compound; symmetry; case; method; remark; result
monoclinic HfO2; P21/c; Ba on Hf's site next to Nb on Hf's site, charge 0, spin 1/2, about C1 symmetry, nucleus: Hf with 7 O at 2.03 to 2.22 Å, 2.17 Å from the atom with the most spin; r2SCAN on HSE06 geometries; this charge is never the stable one; Voronoi spin population of the atom -0.007 electrons
zinc-blende SiC; -; W-on-Si substitution (W_Si), 3C polytype, charge +1, spin 1/2, about D2d symmetry, nucleus: Si with 4 C at 1.88 to 1.89 Å, 5.34 Å from the atom with the most spin, mean of 8 alike; DD-PBE0 on HSE06 geometries; -; Voronoi spin population of the atom 0.001 electrons
monoclinic ZrO2; P2_1/c; Te-on-O substitution (Te_O), charge -1, spin 1/2, on the O site with 3 Zr at a mean 2.09 Å, about C1 symmetry, nucleus: Zr with 6 O at 2.11 to 2.26 Å and 1 Te at 2.60 Å, with the most spin; DD-PBE0 on HSE06 geometries; -; Voronoi spin population of the atom 0.391 electrons
wurtzite AlN; P6_3mc; Ca–Ti complex (Ca_Al–Ti_Al), charge +1, spin 1/2, about C1 symmetry, nucleus: Ti with 4 N at 1.85 to 1.93 Å, part of the defect, 4.76 Å from the atom with the most spin; HSE06; -; Voronoi spin population of the atom 0.000 electrons
corundum (Al2O3); -; Ta-on-Al substitution (Ta_Al), charge +1, spin 1/2, about C1 symmetry, nucleus: Ta with 6 O at 1.91 to 2.09 Å, part of the defect and with the most spin; HSE06; -; "Voronoi spin population of the atom 0.720 electrons; net s-electron spin within the atom's projector augmented-wave sphere 0.095 electrons; p-projected spin magnetization within the atom's PAW sphere 0.002 electrons; d-orbital spin population in the atom's PAW sphere 0.733 electrons; atomic f spin population ρf (PAW sphere) 0.001 electrons"
hafnon (HfSiO4); -; F–vacancy complex (F_O–V_O), charge 0, spin 1/2, about Cs symmetry, nucleus: Hf with 6 O at 2.09 to 2.26 Å and 1 F at 2.27 Å, 3.05 Å from the atom with the most spin; PBEsol on HSE06 geometries; this charge is never the stable one; Voronoi spin population of the atom 0.163 electrons
ordered Hf0.5Zr0.5O2; Pc; Cr-on-Hf substitution (Cr_Hf), polar orthorhombic phase, Hf and Zr in alternate (001) planes, charge 0, spin 1, about C1 symmetry, nucleus: Hf with 7 O at 2.03 to 2.40 Å, 3.48 Å from the atom with the most spin; HSE06; -; "Voronoi spin population of the atom 0.001 electrons; d-orbital spin population in the atom's PAW sphere 0.001 electrons"
Ge-I; -; Hg on a lattice site (Hg_Ge), at the measured lattice, charge 0, spin 1, about C3v symmetry, nucleus: Ge with 4 Ge at 2.42 to 2.45 Å, 4.1 Å from the atom with the most spin, mean of 3 alike; DD-PBE0 on HSE06 geometries; "the ground state is unsure; probably depends on the cell's size; sensitive to the k-mesh"; Voronoi spin population of the atom 0.010 electrons